DFT results

Ru(0001), with a quarter layer of O in hcp hollows (2×2), intact adsorbed ZnMe2, coverage 0.99 per nm² / r2SCAN on r2SCAN+rVV10 geometries (remark: at best metastable, as a reacted form is lower) / work function with the adsorbate 4.82 eV
bare Cu(111), intact adsorbed Si(OEt)4, coverage 0.67 per nm² / r2SCAN on r2SCAN+rVV10 geometries / work function with the adsorbate 3.40 eV
bare Ir(111), intact adsorbed BMe3, coverage 0.98 per nm² / r2SCAN on r2SCAN+rVV10 geometries (remark: at best metastable, as a reacted form is lower) / work function with the adsorbate 4.46 eV
clean W(110) surface, intact adsorbed TaCl5, at a coverage of 0.88/nm² / r2SCAN on r2SCAN+rVV10 geometries (remark: partly dissociated, with a bond stretched by over 18%; at best metastable, as a reacted form is lower) / work function with the adsorbate 5.02 eV
p(2×1)-O/Mo(110) (0.5 ML, threefold hollow), intact adsorbed Si(OEt)4, at a coverage of 0.89/nm² / r2SCAN on r2SCAN+rVV10 geometries (remark: at best metastable, as a reacted form is lower) / work function with the adsorbate 3.97 eV
clean Pt(111) surface, adsorbed product of the step Ni(CO)4 → Ni(CO)3* + CO*, at a coverage of 0.94/nm² / r2SCAN on r2SCAN+rVV10 geometries (remark: the program warned about the relaxation's electronic state; the product may have lower forms) / work function with the adsorbate 5.92 eV
clean Pd(111) surface, adsorbed product of the step N2H4 → NHNH2* + H* (N2H4 dissociates at a bond to H), at a coverage of 0.95/nm² / r2SCAN on r2SCAN+rVV10 geometries (remark: the product may have lower forms) / work function with the adsorbate 4.56 eV
clean Si-Co-Si trilayer-terminated CoSi2(111), intact adsorbed WCl5, at a coverage of 0.91/nm² / r2SCAN on r2SCAN+rVV10 geometries (remark: may be in another magnetic state; at best metastable, as a reacted form is lower) / work function with the adsorbate 5.57 eV